At the r²SCAN level, ZnTe (F-43m) with Cu on 6.25% of the Zn sites (1.1×10²¹ cm⁻³) (periodic array of neutral dopants, at the undoped r2SCAN+rVV10 lattice) (remark: the same calculation in HSE06 missed its lab check) shows a spin-orbit-induced change in the Drude effective mass of the dopant-free host with the same number of holes in rigid bands of 21 %.

According to r²SCAN, InSb (F-43m) with Si on 6.25% of the Sb sites (9.0×10²⁰ cm⁻³) (periodic array of neutral dopants, at the undoped r2SCAN+rVV10 lattice) (remark: the same calculation in HSE06 missed its lab check) has a spin-orbit-induced change in the Drude effective mass of the dopant-free host with the same number of holes in rigid bands of 28 %.

According to r²SCAN, the F-43m phase of AlSb with Se-for-Sb substitution at 6.25% of the Sb positions (doping level 1.1×10²¹ cm⁻³) (r2SCAN+rVV10-optimized lattice of the undoped material, ordered uncharged dopants) (remark: the same calculation in HSE06 missed its lab check) has a relative shift in the optical (conductivity) effective mass caused by the spin–orbit interaction (undoped host, rigid-band model, matched electron concentration) of 1 %.

According to r²SCAN, heavily doped InSb (F-43m) with 6.25% substitution of In by Zn ([Zn] = 9.0×10²⁰ cm⁻³) (r2SCAN+rVV10-optimized lattice of the undoped material, ordered uncharged dopants) (remark: the same calculation in HSE06 missed its lab check) has a spin-orbit-induced change in the Drude effective mass of the dopant-free host with the same number of holes in rigid bands of 28 %.

At the r²SCAN level, chlorine-doped cubic SrTiO₃ (space group Pm-3m), 4.17% O-site substitution, 2.1×10²¹ cm⁻³ (periodic arrangement of neutral dopant atoms, cell size and shape as in the undoped r2SCAN bulk) (remark: the same calculation in HSE06 missed its lab check; forms that distort the whole host were lower) shows a relative shift in the optical (conductivity) effective mass caused by the spin–orbit interaction (undoped host, rigid-band model, matched electron concentration) of 0.0 %.

At the r²SCAN level, heavily doped ZnTe (F-43m) with 1.56% substitution of Te by Br ([Br] = 2.8×10²⁰ cm⁻³) (r2SCAN+rVV10-optimized lattice of the undoped material, ordered uncharged dopants) (remark: the same calculation in HSE06 missed its lab check) shows a relative shift in the optical (conductivity) effective mass caused by the spin–orbit interaction (undoped host, rigid-band model, matched electron concentration) of 1 %.

At the r²SCAN level, Zn2SnO4 (P4122) with Ta on 12.5% of the Sn sites (1.5×10²¹ cm⁻³) (periodic array of neutral dopants, at the undoped r2SCAN lattice) (remark: the same calculation in HSE06 missed its lab check) shows a relative shift in the optical (conductivity) effective mass caused by the spin–orbit interaction (undoped host, rigid-band model, matched electron concentration) of 0.0 %.

At the r²SCAN level, heavily doped InSb (F-43m) with 3.12% substitution of Sb by Ge ([Ge] = 4.5×10²⁰ cm⁻³) (r2SCAN+rVV10-optimized lattice of the undoped material, ordered uncharged dopants) (remark: the same calculation in HSE06 missed its lab check) shows a spin-orbit-induced change in the Drude effective mass of the dopant-free host with the same number of holes in rigid bands of 25 %.

According to r²SCAN, MgZnO₂ (Pmc2₁) with 3.12% In on the Mg site, 6.6×10²⁰ In atoms/cm³ (chemically ordered alloy, periodic neutral impurities, r2SCAN lattice of the undoped host) (remark: the same calculation in HSE06 missed its lab check) has a relative shift in the optical (conductivity) effective mass caused by the spin–orbit interaction (undoped host, rigid-band model, matched electron concentration) of 0.0 %.